Q: What does BEEF-vdW + harmonic transition-state theory on rescaled rev-vdW-DF2 geometries and vibrations give for N penetration into Cu(111) (2.0 N atoms/nm², from its most stable site on the surface to that up to 2.15 Å deep)?
A: The lg(k/s⁻¹) at 200 °C is 6.9, the lg(k/s⁻¹) at 300 °C is 7.9 and the lg(k/s⁻¹) at 400 °C is 8.7.

Q: What does scalar-relativistic ωB97M-V give for an isolated pair of neutral Be and Os atoms (lowest electronic state found, head-on collision, by centre-of-mass energy) (remark: not checked against measurements)?
A: The minimum approach distance at an energy of 300 eV is 0.582 Å, the minimum approach distance at an energy of 1000 eV is 0.3894 Å and the minimum approach distance at an energy of 3000 eV is 0.2493 Å.

Task: estimate the LAK result for YMgCu4 in No. 216 (r2SCAN structure).
Answer: average Fermi velocity 5.75 ×10⁵ m/s

Q: What does ωB97M-V/SMD//B3LYP-D4 give for the wet-etch reaction in which aqueous HF2⁻ cleaves the Si-N bond of SiH2(NH2)-NHSiH3 (a molecular model of polysilazane or H-rich nitride) (3 further explicit waters, etchant at 1 mol/L, associative path) (remark: this method missed its lab check)?
A: The electronic energy of the pre-reaction complex with respect to the separated reactants is -39.1 kJ/mol, the electronic energy of the first transition state (Si-F bond formation) relative to the separated reactants is -34.0 kJ/mol, the electronic energy ΔE of the first intermediate (an adduct) with the separated reactants as zero is -106.6 kJ/mol, the electronic energy of transition state 2, where the silicon–fluorine bond forms, relative to infinitely separated reactants is -65.1 kJ/mol, the ΔEel(separated reactants → adduct IM2) is -88.4 kJ/mol and the ΔE(TS3, H transfer) relative to isolated reactants is -70.8 kJ/mol.

Task: estimate the PBEsol result for the Ni_i defect in Ni2Al3 in No. 164 (remark: the same calculation in r2SCAN missed its lab check on diffusion in compounds; a lower path may exist).
Answer: migration energy Em (∥ c) 4.97 eV and c-axis diffusion activation energy Q, E_f + Em, stoichiometric composition at 300 °C 5.50 eV

Task: estimate the r²SCAN+rVV10//rev-vdW-DF2 result for SiH3(ads) → SiH2(ads) + H(ads) on Si-terminated Mo5Si3(110) (remark: not checked against measurements).
Answer: reaction energy with each species adsorbed separately 0.00 eV

Q: What does r²SCAN+rVV10//rev-vdW-DF2 give for CN adlayer/HfSi(210) (Si-terminated, b < c < a) (1.07 nm² cell) (remark: not checked against measurements)?
A: The Ē_f per adsorbate (θ = 0.9 nm⁻², zero of energy: CH4(g), NH3(g), H2(g)) is 2.16 eV, the Ē_f per adsorbate (θ = 1.9 nm⁻², zero of energy: CH4(g), NH3(g), H2(g)) is 2.28 eV, the Ē_f per adsorbate (θ = 3.7 nm⁻², zero of energy: CH4(g), NH3(g), H2(g)) is 2.34 eV, the Ē_f per adsorbate (θ = 5.6 nm⁻², zero of energy: CH4(g), NH3(g), H2(g)) is 2.47 eV and the Ē_f per adsorbate (θ = 13.1 nm⁻², zero of energy: CH4(g), NH3(g), H2(g)) is 3.59 eV.

Q: What does LAK on r²SCAN geometries give for a Ga atom (bonded to 4 O; 3.82 Å from the defect) at an O vacancy holding one H (charge -1; as H on metal; the missing O was bonded to 2 In and 1 Ga; nearest metals Ga at 1.8 Å, In at 2.2 Å, In at 2.2 Å, Ga at 3.4 Å and In at 3.5 Å) in a-In–Ga–Zn–O with cation ratio In:Ga:Zn = 2:3:1 (remark: such values missed their lab check; a learned potential made the glass; it may ionize in a larger cell; metals trap two of the electrons, and in HSE06 such forms are almost never as stable as charge +1; includes a lasting rearrangement of the glass; the sign means little, as η is near 1)?
A: The ⁷¹Ga C_Q is -14.7 MHz.

Q: What does r²SCAN give for Cl trapped at a vacancy of Pt in PtAl2 in Fm-3m (Cl next to 8 Al)?
A: The energy quantum of the softest of the three localised chlorine vibrations with the host held fixed is 11 meV, the second-lowest of the three local vibrational mode energies of Cl (host atoms fixed) is 11 meV and the highest vibrational mode energy ħω of Cl (host atoms fixed) is 11 meV.

Task: estimate the r²SCAN on HSE06 geometries result for the v_Zn–Al_Zn pair in wurtzite zinc(II) oxide (charge +1, spin 1, about Cs symmetry, nucleus: O with 3 Zn at 2.00 to 2.01 Å, with the most spin, mean of 2 alike).
Answer: quadrupolar coupling constant χ of oxygen-17 -6.89 MHz and atomic spin population (Voronoi partitioning) 0.572 electrons

Task: estimate the HSE06 ΔSCF on r²SCAN geometries result for an O atom (neighbours Ga at 1.91 Å (which has 5 O), Ga at 1.93 Å (5 O), In at 2.13 Å (5 O); 3.03 Å from the defect) at an O vacancy (charge 0; the missing O was bonded to 1 In and 2 Ga; nearest metals Ga at 2.0 Å, In at 2.0 Å, Ga at 2.7 Å, Ga at 3.2 Å and In at 3.5 Å) in amorphous In-Ga oxide (In:Ga = 3:1) (remark: not checked against measurements; a learned potential made the glass).
Answer: EB(O 1s) − ⟨EB(O 1s, defect-free film)⟩ 0.05 eV

Q: What does r²SCAN on HSE06 geometries give for the Al_Zr defect in ordered Hf0.5Zr0.5O2 in No. 7 (polar orthorhombic phase, Hf and Zr in alternate (001) planes, charge 0, spin 1/2, about C1 symmetry, nucleus: Zr with 7 O at 2.04 to 2.29 Å, 3.68 Å from the atom with the most spin) (remark: a lower, rearranged state exists; the isotropic part is numerically unsure by about 3 MHz; the isotropic part lacks core polarization; in a test radical the isotropic part was over 25% off the all-electron value)?
A: The ⁹¹Zr isotropic hyperfine coupling constant is 3.10 MHz.